(1 0 0)-oriented La<sub>3</sub>Cu surface [#44], film thickness 9.0 Å by r2SCAN meta-GGA -> γ<sub>surf</sub> 0.91 J m⁻²
(0 0 1)-oriented La<sub>8</sub>Al<sub>2</sub>Ge surface [#12], film thickness 13.4 Å by r2SCAN+SOC (remark: doubtful: it includes the strain energy of another functional's geometry) -> γ<sub>surf</sub> 0.86 J m⁻²
strontium metatantalate (SrTa<sub>2</sub>O<sub>6</sub>) [#162], (11-20) face, film thickness 10.6 Å by r2SCAN+rVV10 -> γ<sub>surf</sub> 1.19 J m⁻²
(1 0 0)-oriented In<sub>2</sub>Sn<sub>5</sub> surface [#71], film thickness 5.0 Å by r2SCAN meta-GGA (remark: doubtful: it includes the strain energy of another functional's geometry) -> γ<sub>surf</sub> 0.31 J m⁻²
(11-20)-oriented ZrAuGa surface [#187], film thickness 4.3 Å by optB88-vdW (remark: doubtful: it includes the strain energy of another functional's geometry) -> γ<sub>surf</sub> 1.55 J m⁻²
Sc5Se4S [I4/m], (100) surface, 8.5 Å film by HSE06 hybrid DFT (remark: doubtful: it includes the strain energy of another functional's geometry) -> γ<sub>surf</sub> 0.77 J m⁻²
TiSn2 [Fddd], (010) surface, 9.7 Å film by r2SCAN meta-GGA -> γ<sub>surf</sub> 0.94 J m⁻²
YGe [Pnma], (100) surface, 3.9 Å film by r2SCAN+rVV10 (remark: doubtful: it includes the strain energy of another functional's geometry) -> γ<sub>surf</sub> 1.80 J m⁻²
HfZrNb2N4 [P3m1], (11-20) surface, 6.1 Å film by r2SCAN+D3(BJ)-ATM -> γ<sub>surf</sub> 2.77 J m⁻²
Y2Pd2In [P4/mbm], (100) surface, 15.3 Å film by r2SCAN-L (remark: doubtful: it includes the strain energy of another functional's geometry) -> γ<sub>surf</sub> 1.31 J m⁻²
(0 0 1)-oriented PtSbTe surface [#198], film thickness 13.1 Å by PET-OMAD-S (machine-learned potential) -> γ<sub>surf</sub> 0.40 J m⁻²
(1 1 0)-oriented AuSn<sub>4</sub>Sb<sub>3</sub> surface [#31], film thickness 12.0 Å by rMS-RPBEl (remark: doubtful: it includes the strain energy of another functional's geometry) -> γ<sub>surf</sub> 0.31 J m⁻²
(10-10)-oriented FeCo<sub>3</sub>Ni<sub>8</sub> surface [#162], film thickness 3.7 Å by HSEsol (remark: doubtful: it includes the strain energy of another functional's geometry) -> γ<sub>surf</sub> 2.08 J m⁻²
(0 1 0)-oriented MgPdGa surface [#62], film thickness 6.3 Å by PET-MAD-S 1.6 (machine-learned potential) -> γ<sub>surf</sub> 1.21 J m⁻²
(1 0 0)-oriented La<sub>3</sub>NOS<sub>2</sub> surface [#12], film thickness 7.8 Å by r2SCAN meta-GGA -> γ<sub>surf</sub> 1.31 J m⁻²
(11-20)-oriented CoCuSn<sub>4</sub> surface [#166], film thickness 4.4 Å by DFT-LDA (remark: doubtful: it includes the strain energy of another functional's geometry) -> γ<sub>surf</sub> 0.92 J m⁻²
(0 1 0)-oriented Na<sub>2</sub>Cu<sub>2</sub>CrTe<sub>4</sub> surface [#12], film thickness 5.9 Å by DFT-LDA (remark: doubtful: it includes the strain energy of another functional's geometry) -> γ<sub>surf</sub> 0.63 J m⁻²
(1 0 0)-oriented CdSn<sub>4</sub>Te<sub>5</sub> surface [#87], film thickness 9.8 Å by MS1 (remark: doubtful: it includes the strain energy of another functional's geometry) -> γ<sub>surf</sub> 0.24 J m⁻²
CsBeCl3 [C2/m], (110) surface, 7.0 Å film by HSE12 (remark: doubtful: it includes the strain energy of another functional's geometry) -> γ<sub>surf</sub> 0.10 J m⁻²
Pd3CuZn [Cmcm], (001) surface, 4.0 Å film by MACE-MPA-0 (machine-learned potential) -> γ<sub>surf</sub> 1.32 J m⁻²
(1 0 0)-oriented Pb<sub>2</sub>SeTe surface [#59], film thickness 8.8 Å by DFT (PBEsol) -> γ<sub>surf</sub> 0.30 J m⁻²
(0 0 1)-oriented TiPt surface [#62], film thickness 8.2 Å by EAM (force field) -> γ<sub>surf</sub> 1.93 J m⁻²
(1 1 0)-oriented Ta<sub>3</sub>Ni<sub>2</sub> surface [#139], film thickness 4.5 Å by DFT (PBEsol) -> γ<sub>surf</sub> 2.54 J m⁻²
CaPt2AlGe [P4/nmm], (100) surface, 6.1 Å film by r2SCAN meta-GGA -> γ<sub>surf</sub> 1.12 J m⁻²